crystal; case; method; remark; result
bare Ru(0001) surface; "Cl atom (in Cl4Mo; bonded to Mo, and to 2 Ru of the surface; one of 2 alike) of the adsorbed product of the step MoCl5 → MoCl4* + Cl*, at a coverage of 0.99/nm²"; r²SCAN on r²SCAN+rVV10 geometries; the product may have lower forms; "Bader charge on Cl in the ground state -0.54 e; Bader charge on core-ionised Cl, counting the hole's positive charge -0.04 e; Bader electrons gained by the adsorbate upon core-hole creation (overestimates the charge transfer) 0.68"
free-standing (001) slab of polar orthorhombic (Pca21) HfO₂ with 4 cation layers; polarized along c, with F⁻ adsorbates on the positive surface and fluorine substituted for oxygen on the negative, each at a coverage of 1 per 26 Å²; r²SCAN+rVV10; not checked against measurements; "average bond length of 2-fold coordinated F at the negative polar surface 2.13 angstrom; average Bader charge of F bonded to 2 cations at the negative polar face -0.76 e; average bond length of 2-fold coordinated O at the negative polar surface 1.98 angstrom; average Bader charge of O bonded to 2 cations at the negative polar face -1.20 e; average bond length of 3-fold coordinated O at the negative polar surface 2.16 angstrom; average Bader charge of O bonded to 3 cations at the negative polar face -1.34 e"